First-principles data

| Compound | System | Theory | Remark | Result |
|---|---|---|---|---|
| RuO4 on the fully Si–H terminated 4H-SiC(0001) surface | coverage 1.02 per nm², reacted: split into RuO (on C and Si) and 3 × OH (with H from the surface, on Si), 3 Ru-O bonds opened | RPBE-D3//r2SCAN+rVV10 | not checked against measurements; other products may be lower | adsorption energy of the reacted state relative to the gas-phase molecule (negative if exothermic) -3.27 eV |
| amorphous SiO2 with 4.1 OH/nm² | tris(dimethylamino)silane adsorbed, surface cell area 1.45 nm², p = 10 Pa | transition-state theory on optB88-vdW//r2SCAN+rVV10 | not checked against measurements; one patch of a glass that a learned potential made; the slab has a lower form | base-10 logarithm of the equilibrium fractional coverage of the intact adsorbate at 250 °C, without reactions -2.1 |